Simulation summary

Q: What does r²SCAN give for a C vacancy near the SiO2-covered polar faces of 4H-SiC (1.3 Å deep in 4H-SiC from interface 1, SiO2 on the (0001) Si face, 4-fold Si-coordinated site) (remark: one site in one model; a metastable level in HSE06; the same calculation in HSE06 missed its lab check)?
A: The Fermi level above the 4H-SiC VBM at which charge states -1 and -2 have equal formation energy is 2.34 eV.

Task: estimate the r²SCAN result for interstitially incorporated H close to where the Al2O3 film meets the 4H-SiC(0001) substrate (1.2 Å into the amorphous Al2O3 from interface 1, the Si face, (0001), of 4H-SiC against Al2O3, bonded to 1 O at charge +1, bonded to 2 Al at charge -1) (remark: one site in one model; the glass itself may hold the carrier; includes a wider rearrangement of the stack; its depth differs with its charge; the same calculation in HSE06 missed its lab check).
Answer: Fermi level above the 4H-SiC VBM at which charge states +1 and -1 have equal formation energy 2.04 eV